DFT results

crystal; space group; system; theory; remark; result; experiment
ZrTiSi2; Pmc21; (010) surface, 10.3 Å film; BLYP; doubtful: it includes the strain energy of another functional's geometry; surface energy 1.74 J/m²; -
wurtzite cadmium(II) telluride; P6₃mc; (101̄0) slab, 15.9 Å thick film; PW91; -; electron affinity 4.19 eV; CdTe (cubic, F-43m): electron affinity 4.28 eV
cubic diamond (carbon); -; oxygen at a substitutional site, site fraction 1/32; HSE06; -; "calculated widest gap near the Fermi level 1.992 eV; calculated gap between filled and empty levels 1.761 eV"; undoped C (diamond, Fd-3m): band gap 5.4 eV (300 K)
rock-salt ScN; Fm-3m; -; AM05; -; density of states within about 0.4 eV of the Fermi level 0.038 states/eV per atom; -
BiSbSTe2; R3m; sheet, 3 layers; PBE+D3(BJ); doubtful; work function 3.99 eV; -
IrTiSi₂; Pmn2₁; (100) slab, 3.9 Å thick film; PBE; -; "mean distance to the nearest neighbour 2.459 Å; distance between the film's outermost nuclei 2.312 Å; shortest distance between two atoms 2.424 Å"; -
2H-NbS2; P63/mmc; sheet, 1 layer; PBE+D3(BJ); -; work function 6.07 eV; -
zinc-blende cadmium(II) selenide; -; -; HSEsol; -; calculated band gap 1.32 eV; band gap 1.7 eV (zincblende, 300 K)
Ge₃Si; Imm2; (010) slab, 6.5 Å thick hydrogen-passivated film; r²SCAN; -; electron affinity 3.52 eV; -
copper; Fm3̄m; (110) slab, 11.3 Å thick film; LDA (VWN); doubtful: it includes the strain energy of another functional's geometry; surface energy 2.09 J/m²; Cu (Fm-3m): mean surface energy 1.725 J/m²
Bi₃SbSe₃Te₃; Pm; -; PBE0@PBE; -; calculated smallest direct gap 1.258 eV; -
MgCdZn2O4; P3m1; neutral O vacancy (next to 3 Mg and 1 Zn), 32-atom cell, from the pure elements; PBEsol; -; defect formation energy 5.20 eV; -
Nb₃TaN₄; Imm2; (100) slab, 7.3 Å thick film; r²SCAN; -; density of states within about 0.2 eV of the Fermi level 0.484 states/eV per atom; -
HgZnTe₂; R3m; (112̄0) slab, 9.1 Å thick film; r2SCAN+rVV10; -; electron affinity 4.07 eV; -
diarsenic trisulfide; P2₁/c; 2D sheet, layer count 2; HSE06@PBE; -; calculated smallest direct gap 2.792 eV; bulk As2S3 (phase not stated): smallest direct gap 2.9 eV (single crystal, optical absorption and reflectivity)
cobalt monoboride; -; film, in (010) orientation,, thickness ~11 Å, C replacing the outermost B atoms; PBEsol; -; "density of states within about 0.2 eV of the Fermi level 0.638 states/eV per atom; spin polarisation near the Fermi level -4.01 %; largest spin moment on one atom 0.138 μB"; -